Compound, System, Functional, V/N [Å3/atom]
Zr₂GeC MAX phase, +0.75% equibiaxial strain in (0001), r2SCAN, 16.7